At the B2GP-PLYP-D3(BJ)//ωB97X-D3(BJ) level, the gas-phase ion-pair formation e⁻ + TeH(SiMe3) → Te(SiMe3)⁺ + H⁻ + e⁻ (remark: not checked against measurements) shows a thermochemical reaction threshold ΔE(0 K) of 10.02 eV. According to transition-state theory on HSE06-D3(BJ)//r2SCAN+rVV10, the reaction [C4H9O3P]H* + MoCl5 → [C4H9O3P]MoCl4* + HCl at a full inhibitor layer of butylphosphonic acid (bound by BuPO3H2 + H* → PC4H10O3* + H2; 5.1 per nm²) on Si(100)-2×1:H, with a single H on every dimer atom (1.18 nm² surface unit cell, gas-phase pressure of 10 Pa) (remark: not checked against measurements; from a constrained structure, not a true saddle; its electronic state is in doubt; the true top may be higher; with estimated vibrations) has an activation energy for reaction out of the adsorbed state from the Arrhenius equation at 400 °C of 2.20 eV, a log10(k/s⁻¹) from the adsorbed state at 400 °C of -3.8 and a log10 of the fraction of impinging molecules that react at 400 °C of -16.3. At the HSE06-D3(BJ)//r2SCAN+rVV10 level, the reaction O-H* + Hf(NMe2)4 → O-Hf(NMe2)3* + HNMe2 (Hf(NMe2)4 = tetrakis(dimethylamido)hafnium) at a full inhibitor layer of butyl(dimethylamino)dimethylsilane (bound by SiMe2(nBu)(NMe2) + H* → SiC6H15* + C2H7N; 2.1 per nm²), less one molecule per cell, on OH-terminated amorphous SiO2 (4.1 OH nm⁻²) (slab cell with a surface area of 1.45 nm²) (remark: not checked against measurements; from a constrained structure, not a true saddle; one patch of a glass that a learned potential made; the slab has a lower form) shows a saddle-point energy relative to the isolated reactants of -1.02 eV and an activation energy from the adsorbed state of 0.18 eV. According to RPBE//rev-vdW-DF2, HCOOH on Cl-precovered Rh(111) (6.0 Cl/nm²) (lateral cell area: 1.01 nm²) (remark: the same calculation in rev-vdW-DF2 missed its lab check on clean surfaces; an adsorbed state may be short-lived) has a ΔE_ads relative to the clean surface (positive = weaker adsorption) of 0.21 eV. According to LDA + Kubo-Greenwood on PBEsol geometries, randomly placed Si atoms on Hf sites in HfN [Fm-3m] (5.8 per 100 lattice sites, or 12% of the Hf sites, atoms at rest, averaged over directions) (remark: not checked against measurements) has a residual resistivity ρ_0 of 56.6 micro-ohm cm and a residual resistivity per unit defect concentration of 9.8 μΩ cm per % of sites. According to LAK on r2SCAN geometries, an O atom (bonded to 1 In and 2 Ga; 2.51 Å from the defect) at an O vacancy (charge +2; the missing O was bonded to 2 In and 2 Ga; nearest metals In at 2.3 Å, Ga at 2.5 Å, In at 2.6 Å, Ga at 3.0 Å and Ga at 3.3 Å) in amorphous InGaZnO4 of low density (5.53 g/cm³) (remark: such values missed their lab check; a learned potential made the glass) has a C_Q(¹⁷O) of 4.66 MHz. At the PBE0-D3(BJ)//ωB97X-D3(BJ) level, the gas-phase dissociation SiMe3(CH2tBu) → SiMe2(CH2tBu) + CH3 (remark: not checked against measurements) shows a BDE(0 K) of 3.71 eV. At the optB88-vdW//rev-vdW-DF2 level, CCCC(CF)O(ads) → CCCC(C)O(ads) + F(ads) on Al-terminated θ-phase CuAl2(001) (remark: not checked against measurements; the surface itself rearranges) shows a surface reaction energy ΔE, each adsorbate in its own cell of -2.20 eV. According to optB88-vdW//rev-vdW-DF2, SiICH2CHCH2 adsorbed on CoSi2(110) exposing both Co and Si atoms (remark: the same calculation in rev-vdW-DF2 missed its lab check; the surface itself rearranges) has a formation energy w.r.t. CH4(g) + SiH4(g) + HI(g) + H2(g) of 0.28 eV. At the r2SCAN+rVV10 level, cluster of 3 Ru atoms on Ir(111) (lowest in energy among the heaped or upright isomers) shows a minimum Ru-Ru interatomic distance in the cluster of 2.26 Å, a closest contact with a surface Ir atom of 2.44 Å, a Bader charge transfer from the cluster to the support (positive when the cluster loses electrons) of 0.54 e, a Hirshfeld-partitioned net spin moment on the supported cluster of 1.5 μB and a cluster/support interaction energy with the isolated cluster kept at its adsorbed geometry (positive for attraction) of 8.40 eV. According to r2SCAN ΔSCF on r2SCAN+rVV10 geometries, a surface O atom (bonded to 3 Al, and to Zr of the adsorbate; 0.1 Å below the adsorbate-free surface's top heavy atom; one of 3 alike) beside intact adsorbed Zr(NMe2)4 on clean α-Al2O3(0001) slab (adsorbate coverage of 0.73 per nm²) (remark: its lab check passed, but had no case like this) has an O 1s core-level binding energy (CLBE, from the surface's pre-adsorption vacuum level, aligned to one measured peak) of 535.68 eV, an O 1s core-level shift with respect to the substrate line of 0.34 eV, an O 1s CLS in the initial-state approximation, relative to the substrate peak of 0.42 eV and a final-state (screening) contribution to the O 1s binding energy shift from the substrate line of -0.08 eV. According to r2SCAN with HSE06 band edges, a substitutional Mo impurity at the Li site in ferroelectric lithium tantalate [R3c, rhombohedral] (remark: an unsure finite-size correction) has a zero-phonon energy for hole capture at a centre of charge +3 of 2.80 eV, a relaxation energy for hole capture in charge state +3 of 1.10 eV, an average phonon energy ⟨ħω⟩ for hole trapping at a defect of charge +3 of 70 meV, a lower bound on the Huang–Rhys factor S for hole capture in charge state +3 of 15.6, a classical activation energy for non-radiative capture of a hole by the defect with charge +3 of 0.66 eV and a spectral width of the emission at T = 300 K (h⁺ capture, initial q = +3) of 0.70 eV. At the r2SCAN + transition-state theory with a kT/h prefactor level, an interfacial O vacancy in the SiO2/Si(001) model 2 (0.3 Å into the amorphous SiO2 from interface 1, total charge +1, reaction: among the atoms of Si-H-Si, a step that breaks Si-H and forms Si-Si and O-H) (remark: one path at one site in one model; a more direct path may be much lower; not checked against measurements) shows a common logarithm of the forward rate coefficient in s⁻¹, with zero-point correction, at 125 °C of -16.9, a common logarithm of the forward rate coefficient in s⁻¹, with zero-point correction, at 400 °C of -4.5, a zero-point-corrected log10 of the reverse reaction rate in s⁻¹ at 125 °C of -4.0 and a zero-point-corrected log10 of the reverse reaction rate in s⁻¹ at 400 °C of 3.1. According to r2SCAN+rVV10, a substrate-free HfO2 film 2 cation layers thick, cut parallel to the (110) plane of the tetragonal P42/nmc crystal (2 O removed from each face of the 26 Å² slab cell with 2 F added for each one, indexed using cell edges of 3.6, 3.6 and 5.2 Å) (remark: not checked against measurements; the film left that phase as it relaxed, and what it became depends on the search) has a mean nearest-neighbor cation–anion distance in cation layer 1 from the surface (two-face average) of 2.077 Å. According to r2SCAN with HSE06 band edges, a substitutional Nb impurity at the Si site in zircon (ZrSiO4) (remark: such peaks were too low in GaN; this method missed its lab check on levels) has a peak photon energy emitted if hole capture by the 0 charge state is radiative of 3.73 eV. According to r2SCAN, SiGe (F-43m) at a substitutional Bi doping level of 7.3×10²⁰ cm⁻³ (Si-site dopant fraction x = 3.12%) (ordered alloy, periodic dopants in charge state q = 0, undoped lattice parameters from r2SCAN, w/o SOC) (remark: not checked against measurements) has a spectral weight of the unfolded band at the Fermi surface of 65 %, a proportion of the band's wavefunction weight on Bi sites at E = E_F of 8.1 % and a percentage contribution of the replaced atom to the undoped band at the Fermi level of 1.5 %. According to r2SCAN-D4//ωB97X-D3(BJ), the gas-phase dissociation FeCp(OH) → Fe(OH) + Cp (remark: not checked against measurements; a ground state's spin is unsure) has a BDE(0 K) of 3.60 eV. According to ωB97M-V//ωB97X-D3(BJ), the gas-phase dissociative ionization e⁻ + CoF3 → CoF2⁺ + F + 2 e⁻ (remark: not checked against measurements) has a thermochemical reaction threshold ΔE(0 K) of 14.16 eV. According to r2SCAN, P42/nmc tetragonal Hf0.5Zr0.5O2 containing 12.5% silicon on the metal sites (fully relaxed Hf14Zr14Si4O64 supercell, one special quasi-random structure) (remark: not checked against measurements; the tetragonal cell is distorted, and is tetragonal only on average) has a pseudocubic short-axis length of 5.018 Å, an intermediate pseudocubic lattice constant of 5.057 Å and a longest pseudocubic lattice parameter of 5.264 Å. At the LAK level, KIn4 [I4/mmm] (r2SCAN structure) shows an areal ballistic conductance for transport normal to the (001) plane of 0.156 ×10¹⁵ S/m², an areal ballistic conductance for transport normal to the (100) plane of 0.389 ×10¹⁵ S/m², an areal ballistic conductance for transport normal to the (110) plane of 0.370 ×10¹⁵ S/m², an areal ballistic conductance for transport normal to the (101) plane of 0.368 ×10¹⁵ S/m² and an areal ballistic conductance for transport normal to the (111) plane of 0.358 ×10¹⁵ S/m². According to r2SCAN-D4//ωB97X-D3(BJ), the gas-phase dissociation EtPO3H2 → CH2P(O)(OH)2 + CH3 (parent molecule: ethylphosphonic acid) (remark: not checked against measurements) has a BDE(0 K) of 3.48 eV. According to LAK on r2SCAN geometries, an O atom (bonded to 1 Ga and 2 Zn; 2.64 Å from the defect) at interstitial H (charge +1; as a hydroxyl; nearest metals Zn at 2.4 Å, Zn at 2.6 Å, Zn at 2.9 Å, In at 2.9 Å and In at 3.4 Å) in a-InGaZnO (In:Ga:Zn = 1:1:2) (remark: such values missed their lab check; a learned potential made the glass) has a C_Q(¹⁷O) of 3.18 MHz. At the LDA level, a rutile cell of 8 TiO2 formula units with 2 Ti replaced with Mg and 2 O atoms removed (most stable configuration found, cell and ions fully relaxed, P1 symmetry, ideal rutile axes (a ≤ b)) (remark: the same calculation in r2SCAN+rVV10 missed its lab check; the rutile cell is probably only metastable; undoped rutile TiO2 comes out much too soft) shows a soft-mode frequency along the a axis of 55 1/cm, a soft phonon frequency for polarization along b of 128 1/cm, an ω_soft (E ∥ c) of 435 1/cm, a proportion of the ionic dielectric response along a arising from the soft phonon of 0.12, a b-axis soft-mode contribution normalized to the b-axis ionic dielectric constant of 0.11 and a fraction of the c-axis ionic permittivity due to the soft mode of 0.14. According to HSE06 on r2SCAN+rVV10 geometries, orthorhombic Pca2₁ Hf0.5Zr0.5O2 ((111) layer under equibiaxial strain of +3%, one Hf16Zr16O64 special quasi-random cell, domain-wall-free switching with interchange of spacer and polar sublayers) (remark: another path to the same state is lower) has a computed bandgap energy (at the transition state) of 6.2 eV.